| Compound | Space group | Case | Functional | Remark | Result |
|---|---|---|---|---|---|
| bare Co(0001) surface | - | band of the up-and-down vibration of H bonded to three Co (one mode per cell) at the reacting site after the step aniline → NHPh* + H* (aniline dissociates at a bond to H), 0.8 nm² surface cell | r2SCAN+rVV10 | such values missed their lab check in r2SCAN+rVV10; the product may have lower forms | harm. freq. 1159 1/cm; vibrational wavenumber in the harmonic approximation with hydrogen exchanged for deuterium 820 1/cm |
| hydroxylated α-cristobalite SiO₂(101) (single silanols, 4.9 OH/nm²) | - | band of the bend of OH bonded to Si (the highest in wavenumber of 3 such; one mode per cell) at the reacting site after the step O-H* + Si(nPr)(OMe)3 → O-Si(OMe)3* + C3H8, 1.6 nm² surface cell | rev-vdW-DF2 | such values missed their lab check in r2SCAN+rVV10; the product may have lower forms | harm. freq. 1038 1/cm |
| bare Mo(110) surface | - | band of the antisymmetric C-H stretch of CH3 bonded to Al (2 modes per cell) at the reacting site after the step AlMe3 → AlMe2* + Me*, 1.1 nm² surface cell | rev-vdW-DF2 | such values missed their lab check in r2SCAN+rVV10; the product may have lower forms | intensity-weighted average harmonic wavenumber 3013 1/cm |
| hydroxylated h-La₂O₃(0001) (10.0 OH nm⁻²) | - | band of the Hf-O stretch of OH bonded to Hf and La (one mode per cell) at the reacting site after the step O-H* + O-HfCl3* → (O)2HfCl2* + HCl (earlier: HfCl4 binds at O-H and loses Cl as HCl), 1.2 nm² surface cell | r2SCAN+rVV10 | such values missed their lab check in r2SCAN+rVV10; one of several forms of this termination; the product may have lower forms | harm. freq. 445 1/cm |
| β-Si3N4(0001) with 6.0 NH2 and 6.0 NH per nm² | - | band of the twist of NH2 bonded to Hf and Si (mixed with the rock of NH2 bonded to Hf and Si; the lower in wavenumber of 2 such; one mode per cell) at the reacting site after the step N-H* + N-HfCl3* → (N)2HfCl2* + HCl (earlier: HfCl4 binds at N-H and loses Cl as HCl), 1.5 nm² cell | rev-vdW-DF2 | such values missed their lab check in r2SCAN+rVV10; the product may have lower forms | harm. freq. 844 1/cm |
| bare Ru(0001) surface | - | band of the Ru-O stretch of O bonded to C and Ru (one mode per cell) at the reacting site after the step CoCp(CO)2 → Co(C5H5)(CO)* + CO*, 1.0 nm² surface cell | rev-vdW-DF2 | such values missed their lab check in r2SCAN+rVV10; the product may have lower forms | harm. freq. 308 1/cm |
| zinc-blende GaAs | F-43m | S on As's site next to interstitial H, charge 0, C3v symmetry, local vibrational mode: the 2nd highest of 4, a bend or wag of H across its bond to Ga, 2-fold degenerate | RPBE at r2SCAN's lattice | - | harmonic vibrational frequency (64-site supercell, single k-point) 760 1/cm |
| wurtzite GaN | - | complex formed by a scandium-for-gallium substitution and a silicon-for-gallium substitution, charge +1, C1 symmetry, local vibrational mode: the 3rd highest of 7, mainly a stretch of N-Si | RPBE at r2SCAN's lattice | may lie within the host's longitudinal optical band | harm. freq. 769 1/cm |
| ferroelectric orthorhombic HfO₂ | - | complex formed by a titanium-for-hafnium substitution and hydrogen in an interstitial position, charge 0, C1 symmetry, local vibrational mode: the 2nd highest of 3, a bend or wag of H across its bond to O | PBEsol at r2SCAN's lattice | - | harm. freq. 845 1/cm |
| OH-terminated α-Al₂O₃(0001) with 15.3 bridging OH nm⁻² | - | band of the bend of OH bonded to two Al (the 4th highest in wavenumber of 4 such; one mode per cell) at the reacting site after the step O-H* + MoCl5 → O-MoCl4* + HCl, 1.4 nm² surface cell | rev-vdW-DF2 | such values missed their lab check in r2SCAN+rVV10; the product may have lower forms | harm. freq. 822 1/cm |
| wurtzite AlN | - | complex formed by a boron-for-aluminum substitution and a magnesium-for-aluminum substitution, charge 0, Cs symmetry, local vibrational mode: the highest of 3, mainly a stretch of N-B | PBEsol at r2SCAN's lattice | - | harm. freq. 1059 1/cm |
| rock-salt MgO | - | complex formed by a nitrogen-for-oxygen substitution and hydrogen in an interstitial position, charge +1, Cs but nearly C3v symmetry, local vibrational mode: the 2nd highest of 3, a bend or wag of H across its bond to N | RPBE at r2SCAN's lattice | - | harm. freq. 1194 1/cm |
| 2H-MoS₂ | No. 194 | complex formed by a carbon-for-sulfur substitution and a carbon-for-sulfur substitution, 2H polytype, at the measured lattice, charge 0, D3h symmetry, local vibrational mode: the 5th highest of 5, mostly of atoms other than the defect's C and C, in a phonon gap | r²SCAN | its lab check passed, but had no case like this | harm. freq. 273 1/cm; harmonic LVM frequency ω of the doubly ¹³C-labeled defect (both ¹²C replaced) 272 1/cm |
| Ge(100)-(2×1), with one H on each dimer atom | - | band of the Ge-N stretch of N bonded to two C and Ge (mixed with the symmetric N-C stretch of CH3 bonded to N; one mode per cell) at the reacting site after the step Ge-H* + SiMe3(NMe2) → Ge-NMe2* + SiHMe3, 1.3 nm² cell | r2SCAN+rVV10 | the product may have lower forms | harm. freq. 564 1/cm; vibrational wavenumber in the harmonic approximation with hydrogen exchanged for deuterium 515 1/cm |
| otherwise Cl-terminated Si(001)-2×1 | - | band of the symmetric Si-Cl stretch of Cl bonded to Si (mixed with the Si-Si stretch of SiH bonded to two Cl and Si; one mode per cell) at the reacting site after the step SiHCl3(g) → SiHCl2* + Cl* (at the two atoms of one dimer (bare Si and bare Si)), 2.4 nm² surface cell | GGA-PBEsol | the product may have lower forms | harm. freq. 537 1/cm |
| a-InGaZnO₄ terminated by OH at an areal density of 6.9 nm⁻² | - | band of the antisymmetric Hf-Cl stretch of Cl bonded to Hf (one mode per cell) at the reacting site after the step O-H* + O-HfCl3* → (O)2HfCl2* + HCl (earlier: HfCl4 binds at O-H and loses Cl as HCl), 1.2 nm² surface cell | GGA-PBEsol | such values missed their lab check in r2SCAN+rVV10; one small patch, and a learned potential made the glass; the product may have lower forms | harm. freq. 374 1/cm |
| 4H-SiC | - | complex formed by antisite silicon on the carbon sublattice and a vacancy on the carbon sublattice, 4H polytype, charge +1, C1 symmetry, local vibrational mode: the 2nd highest of 2, in a phonon gap | PBEsol at r2SCAN's lattice | its lab check passed, but had no case like this | harm. freq. 626 1/cm |
| bare Rh(111) surface | - | band of the C-H stretch of CH3 bonded to two Rh (the higher in wavenumber of 2 such; one mode per cell) at the reacting site before the step Me* + H* → CH4 (earlier: CH4 dissociates at a bond to H), 1.0 nm² surface cell | r2SCAN+rVV10 | such values missed their lab check in r2SCAN+rVV10 | harm. freq. 2996 1/cm; anharmonic vibrational frequency in the Morse approximation 2861 1/cm; vibrational wavenumber in the harmonic approximation with hydrogen exchanged for deuterium 2170 1/cm |
| monoclinic ZrO2 | P21/c | Mg on Zr's site next to N on O's site, charge +3, at a 3-fold site of O, C1 symmetry, local vibrational mode: the 2nd highest of 3, mainly a stretch of O-N | r²SCAN | its lab check passed, but had no case like this | harm. freq. 1210 1/cm; localised-mode wavenumber in the harmonic approximation for ¹⁵N rather than ¹⁴N on the defect's N site 1185 1/cm; harmonic wavenumber after ¹⁶O → ¹⁸O isotopic substitution of one oxygen atom 1.27 Å from the defect's nitrogen 1189 1/cm |
| hafnon (HfSiO₄) | - | complex formed by a phosphorus-for-silicon substitution and antisite silicon on the hafnium sublattice, charge -1, C1 symmetry, local vibrational mode: the only one, mainly a stretch of O-P | r²SCAN | its lab check passed, but had no case like this; may lie within the host's longitudinal optical band | harm. freq. 1177 1/cm; harmonic wavenumber after ¹⁶O → ¹⁸O isotopic substitution of one oxygen atom 1.50 Å from the defect's phosphorus 1155 1/cm |
| 2H-WSe2 | P63/mmc | N on Se's site, 2H polytype, at the measured lattice, charge -1, C3v symmetry, local vibrational mode: the 2nd highest of 3, mainly a stretch of W-N, degenerate | RPBE | - | harm. freq. 551 1/cm |
| cubic Sc₂O₃ | - | complex formed by a magnesium-for-scandium substitution and a nitrogen-for-oxygen substitution, charge +3, C1 symmetry, local vibrational mode: the 2nd highest of 2, an asymmetric O-N-O stretch | RPBE at r2SCAN's lattice | its lab check passed, but had no case like this | harm. freq. 884 1/cm |